Simulation summary

crystal	system	method	remark	transition-state energy (relative to the separated reactants) [eV]	activation barrier (from the adsorbed state) [eV]	shift of the transition-state energy by the inhibitor (inhibited less uninhibited surface, each at its best site) [eV]
native oxide of Co metal (wurtzite CoO(0001) model, 5.7 bridging OH groups per nm²)	reaction O-H* + MoO2Cl2 → O-MoO2Cl* + HCl at a full inhibitor layer of butylphosphonic acid (bound by BuPO3H2 → PC4H10O3* + H*; 2.8 per nm²), 1.40 nm² cell	optB88-vdW//r2SCAN+rVV10	not checked against measurements; an unconfirmed saddle; its electronic state is in doubt; this method nearly closes the oxide's gap	-0.48	0.76	0.95